DFT-r2SCAN run on PdHf₂Si₂ in Immm, no. 71 finished: volume-specific absorption cross-section σ_abs/V of a small sphere in H₂O (400–700 nm) = 15 μm²/μm³, volume-specific absorption cross-section σ_abs/V of a small sphere in H₂O (700–1350 nm) = 6.6 μm²/μm³
DFT-r2SCAN run on SrBiPtO6 in P312 finished: volume-specific absorption cross-section σ_abs/V of a small sphere in H₂O (400–700 nm) = 6.2 μm²/μm³, volume-specific absorption cross-section σ_abs/V of a small sphere in H₂O (700–1350 nm) = 4.6 μm²/μm³
DFT-r2SCAN run on Ga₂Ru₂YB in P4/mmm, no. 123 finished: volume-specific absorption cross-section σ_abs/V of a small sphere in H₂O (400–700 nm) = 15 μm²/μm³, volume-specific absorption cross-section σ_abs/V of a small sphere in H₂O (700–1350 nm) = 7.4 μm²/μm³
DFT-r2SCAN run on Al₃Ni₂V in P4/mmm, no. 123 finished: volume-specific absorption cross-section σ_abs/V of a small sphere in H₂O (400–700 nm) = 16 μm²/μm³, volume-specific absorption cross-section σ_abs/V of a small sphere in H₂O (700–1350 nm) = 4.2 μm²/μm³
DFT-r2SCAN run on Hf3Ir2Ga3 in P-62m finished: volume-specific absorption cross-section σ_abs/V of a small sphere in H₂O (400–700 nm) = 14 μm²/μm³, volume-specific absorption cross-section σ_abs/V of a small sphere in H₂O (700–1350 nm) = 3.8 μm²/μm³
DFT-r2SCAN run on InAu₂Er in Fm-3m, no. 225 finished: volume-specific absorption cross-section σ_abs/V of a small sphere in H₂O (400–700 nm) = 29 μm²/μm³, volume-specific absorption cross-section σ_abs/V of a small sphere in H₂O (700–1350 nm) = 2.8 μm²/μm³
r2SCAN+rVV10 run on ZrPoS in P3m1, no. 156 finished: volume-specific absorption cross-section σ_abs/V of a small sphere in H₂O (400–700 nm) = 17 μm²/μm³, volume-specific absorption cross-section σ_abs/V of a small sphere in H₂O (700–1350 nm) = 4.2 μm²/μm³
DFT-r2SCAN run on Sr5Cd4In in P4/mmm finished: volume-specific absorption cross-section σ_abs/V of a small sphere in H₂O (400–700 nm) = 37 μm²/μm³, volume-specific absorption cross-section σ_abs/V of a small sphere in H₂O (700–1350 nm) = 8.6 μm²/μm³
DFT-r2SCAN run on AuMnLa₂C in P4/mmm, no. 123 finished: volume-specific absorption cross-section σ_abs/V of a small sphere in H₂O (400–700 nm) = 24 μm²/μm³, volume-specific absorption cross-section σ_abs/V of a small sphere in H₂O (700–1350 nm) = 6.9 μm²/μm³
DFT-r2SCAN run on V₄SiC₂S in P-6m2, no. 187 finished: volume-specific absorption cross-section σ_abs/V of a small sphere in H₂O (400–700 nm) = 16 μm²/μm³, volume-specific absorption cross-section σ_abs/V of a small sphere in H₂O (700–1350 nm) = 4.8 μm²/μm³
r2SCAN+rVV10 run on Bi₄Pd₂Sr₃ in C2/m, no. 12 finished: volume-specific absorption cross-section σ_abs/V of a small sphere in H₂O (400–700 nm) = 14 μm²/μm³, volume-specific absorption cross-section σ_abs/V of a small sphere in H₂O (700–1350 nm) = 3.5 μm²/μm³
DFT-r2SCAN run on Ag₂MgSr₅ in I4/mcm, no. 140 finished: volume-specific absorption cross-section σ_abs/V of a small sphere in H₂O (400–700 nm) = 61 μm²/μm³, volume-specific absorption cross-section σ_abs/V of a small sphere in H₂O (700–1350 nm) = 5.6 μm²/μm³
DFT-r2SCAN run on SrPdAgGe2 in I-4m2 finished: volume-specific absorption cross-section σ_abs/V of a small sphere in H₂O (400–700 nm) = 24 μm²/μm³, volume-specific absorption cross-section σ_abs/V of a small sphere in H₂O (700–1350 nm) = 9.1 μm²/μm³
DFT-r2SCAN run on In₂Rh₃Mg₂ in R-3m, no. 166 finished: volume-specific absorption cross-section σ_abs/V of a small sphere in H₂O (400–700 nm) = 26 μm²/μm³, volume-specific absorption cross-section σ_abs/V of a small sphere in H₂O (700–1350 nm) = 6.0 μm²/μm³
r2SCAN+rVV10 run on Bi₅Ca in Cmmm, no. 65 finished: volume-specific absorption cross-section σ_abs/V of a small sphere in H₂O (400–700 nm) = 10 μm²/μm³, volume-specific absorption cross-section σ_abs/V of a small sphere in H₂O (700–1350 nm) = 2.7 μm²/μm³
DFT-r2SCAN run on CuNiZr in I4mm, no. 107 finished: volume-specific absorption cross-section σ_abs/V of a small sphere in H₂O (400–700 nm) = 8.7 μm²/μm³, volume-specific absorption cross-section σ_abs/V of a small sphere in H₂O (700–1350 nm) = 5.4 μm²/μm³
DFT-r2SCAN run on Sc₇Sb in Fm-3m, no. 225 finished: volume-specific absorption cross-section σ_abs/V of a small sphere in H₂O (400–700 nm) = 24 μm²/μm³, volume-specific absorption cross-section σ_abs/V of a small sphere in H₂O (700–1350 nm) = 5.8 μm²/μm³
DFT-r2SCAN run on zeta-GaPu₃ finished: volume-specific absorption cross-section σ_abs/V of a small sphere in H₂O (400–700 nm) = 13 μm²/μm³, volume-specific absorption cross-section σ_abs/V of a small sphere in H₂O (700–1350 nm) = 3.5 μm²/μm³
DFT-r2SCAN run on Y2Sn3Sb in I41/amd finished: volume-specific absorption cross-section σ_abs/V of a small sphere in H₂O (400–700 nm) = 16 μm²/μm³, volume-specific absorption cross-section σ_abs/V of a small sphere in H₂O (700–1350 nm) = 4.7 μm²/μm³
DFT-r2SCAN run on Al₃MnLa₂ in R-3m, no. 166 finished: volume-specific absorption cross-section σ_abs/V of a small sphere in H₂O (400–700 nm) = 15 μm²/μm³, volume-specific absorption cross-section σ_abs/V of a small sphere in H₂O (700–1350 nm) = 3.9 μm²/μm³
DFT-r2SCAN run on AgPtCa₂ in P2₁/m, no. 11 finished: volume-specific absorption cross-section σ_abs/V of a small sphere in H₂O (400–700 nm) = 25 μm²/μm³, volume-specific absorption cross-section σ_abs/V of a small sphere in H₂O (700–1350 nm) = 8.2 μm²/μm³
DFT-r2SCAN run on SrAgIn2 in R-3m finished: volume-specific absorption cross-section σ_abs/V of a small sphere in H₂O (400–700 nm) = 19 μm²/μm³, volume-specific absorption cross-section σ_abs/V of a small sphere in H₂O (700–1350 nm) = 7.6 μm²/μm³
r2SCAN+rVV10 run on BiY₄AsTe₂ in P2/m, no. 10 finished: volume-specific absorption cross-section σ_abs/V of a small sphere in H₂O (400–700 nm) = 11 μm²/μm³, volume-specific absorption cross-section σ_abs/V of a small sphere in H₂O (700–1350 nm) = 15 μm²/μm³
DFT-r2SCAN run on Ga₂Ni₇Ge₂ in P-6m2, no. 187 finished: volume-specific absorption cross-section σ_abs/V of a small sphere in H₂O (400–700 nm) = 22 μm²/μm³, volume-specific absorption cross-section σ_abs/V of a small sphere in H₂O (700–1350 nm) = 5.1 μm²/μm³